Nb₂TaN₃ (space group P6̄m2) | TPSS | density of states within about 0.4 eV of the Fermi energy: 0.100 states/eV per atom
filled skutterudite Os₄LaP₁₂ | DFT-PBEsol (remark: doubtful) | density of states within about 0.4 eV of the Fermi energy: 0.235 states/eV per atom
MnP-type nickel germanide (010) surface, 5.2 Å film | DFT (LDA) | density of states within about 0.4 eV of the Fermi energy: 0.546 states/eV per atom
barium iron niobate (Ba₂FeNbO₆) (space group P4/mmm), Cl substituting for O (next to 1 Fe and 1 Nb), 8.33% Cl | DFT-PBEsol (remark: not the ground state) | density of states within about 0.4 eV of the Fermi energy: 0.236 states/eV per atom | spin polarization near EF: -60.45 % | net spin magnetization integrated over the cell: 7.717 Bohr magnetons | maximum local spin moment: 3.426 Bohr magnetons
In₄BaSi₃ (space group P4/mmm), neutral Si vacancy (5-fold site), 32-atom cell | DFT (LDA) | density of states within about 0.4 eV of the Fermi energy: 0.476 states/eV per atom
Ru₃Mo (space group P6₃/mmc), vanadium substituting for Mo, 25% V | DFT (LDA) | density of states within about 0.4 eV of the Fermi energy: 0.994 states/eV per atom
W₃TaS₈ (space group P6̄m2), Sb substituting for S (site 1 of 4), 12.5% Sb | rSCAN | density of states within about 0.4 eV of the Fermi energy: 0.288 states/eV per atom
silver (Ag) (space group Fm3̄m), Zn substitutional, 1 in 27 | DFT (LDA) (remark: doubtful) | density of states within about 0.4 eV of the Fermi energy: 0.294 states/eV per atom